Formula  Symmetry  Case  Theory  Result
HfRu2B2  I4/mmm  at 12 GPa  r2SCAN-L  density of electronic states g(E) within roughly 0.2 eV on either side of the Fermi level 0.594 states/eV per atom
tetragonal Nb2MoCo  P4/mmm  -  r2SCAN+rVV10  density of electronic states g(E) within roughly 0.2 eV on either side of the Fermi level 0.583 states/eV per atom; mean carrier speed at the Fermi energy 3.904 10⁵ m/s; spin polarization near the Fermi level 51.30 %; largest atomic spin magnetic moment 1.599 μ_B
Hf4W  I4/m  -  HSEsol  density of electronic states g(E) within roughly 0.2 eV on either side of the Fermi level 0.894 states/eV per atom
MgAuAs  P63mc  -  AM05  density of electronic states g(E) within roughly 0.2 eV on either side of the Fermi level 0.199 states/eV per atom
trigonal Sc3HfGa2C2  P3m1  -  DFT (LDA)  density of electronic states g(E) within roughly 0.2 eV on either side of the Fermi level 0.551 states/eV per atom
Hf2AuNi  Amm2  -  hybrid DFT (HSE06)  density of electronic states g(E) within roughly 0.2 eV on either side of the Fermi level 0.553 states/eV per atom; mean carrier speed at the Fermi energy 3.790 10⁵ m/s
tetragonal Mo2IrSi3  P4/mmm  -  BLYP  density of electronic states g(E) within roughly 0.2 eV on either side of the Fermi level 0.617 states/eV per atom
orthorhombic TaV2Si6  C222  -  OFR2  density of electronic states g(E) within roughly 0.2 eV on either side of the Fermi level 0.470 states/eV per atom
InGeTe  R-3m  on the lattice of InSnTe  r2SCAN+rVV10  density of electronic states g(E) within roughly 0.2 eV on either side of the Fermi level 0.070 states/eV per atom
hexagonal Hf2AlN  P63/mmc  keeping the Ti2AlN lattice  DFT-PBEsol  density of electronic states g(E) within roughly 0.2 eV on either side of the Fermi level 0.322 states/eV per atom
PbVO2H  P4/mmm  on the lattice of BaVO2H  WC  density of electronic states g(E) within roughly 0.2 eV on either side of the Fermi level 0.481 states/eV per atom; spin polarization near the Fermi level 70.85 %; largest atomic spin magnetic moment 1.450 μ_B
trigonal Sb3AlN3P  P3m1  keeping the In3AlN3P lattice  DFT (r2SCAN)  density of electronic states g(E) within roughly 0.2 eV on either side of the Fermi level 0.333 states/eV per atom